First-principles data

[DFT (PBEsol)] WSeTe, sheet, +2.25% uniaxial strain along a shortest lattice vector (remark: doubtful): ionisation energy = 5.36 eV
[PBE0@PBE] SnSb2Te4, two-dimensional crystal, in-plane uniaxial ε = +6%, ⊥ shortest lattice translation, other dimensions kept constant: ionisation energy = 5.37 eV
[TPSS] PbI2, two-dimensional crystal, -1% in-plane biaxial strain: ionisation energy = 6.48 eV
[DFT (PBE)] WSe2, two-dimensional crystal: ionisation energy = 5.09 eV
[DFT (PBEsol)] Ge2SbAlS5, two-dimensional crystal, +0.8% in-plane biaxial strain (remark: doubtful): ionisation energy = 4.95 eV
[DFT (PBEsol)] GeTe, two-dimensional crystal: ionisation energy = 4.30 eV
[PBE+D3(BJ)] Ga4TeSSe2, sheet (remark: doubtful): ionisation energy = 5.44 eV
[DFT (PBE)] SnS2, two-dimensional crystal: ionisation energy = 6.82 eV